Simulation summary

DFT (PBEsol) predicts that a film, in (10-10) orientation, of Zn3AuPt2Y3 (with a thickness of about 13 Å) has a density of states within about 0.2 eV of the Fermi energy of 0.705 states/eV per atom. HSE06 hybrid DFT gives the (001) facet of Mo8WTa2 (C2/m) (13.6 Å thin film) a work function Φ of 3.61 eV. r2SCAN meta-GGA predicts that a neutral Zn-on-Ge antisite (4-fold site) in Ba2ZnGa4Ge3 (P-4m2) (30-atom cell) has a density of states within about 0.4 eV of the Fermi energy of 0.276 states/eV per atom. DFT (PBEsol) predicts that a (10-10) film of PrCd2 (about 9 Å thick, with Pb for the outermost Cd) has a density of states within about 0.2 eV of the Fermi energy of 2.251 states/eV per atom, a spin polarization near the Fermi level of 83.12 % and a maximum site-projected spin moment of 2.275 μB. r2SCAN meta-GGA gives nickel substituting for cobalt in monoclinic CoPb2TeO6 (C2/m) (sublattice concentration 1/4) a total spin moment per cell of 11 μB and a maximum site-projected spin moment of 2.640 μB. DFT (PBEsol) gives the (110) facet of Ag2W5 (C2/m) (8.7 Å thin film) a density of states within about 0.2 eV of the Fermi energy of 0.705 states/eV per atom. HSE06 hybrid DFT gives In4AuAgYb2 (Amm2) a heat of formation of -0.48 eV/atom. r2SCAN meta-GGA predicts that Ba2HfZr2O8 (C2/m) has a V/N of 16.5 Å³ per atom.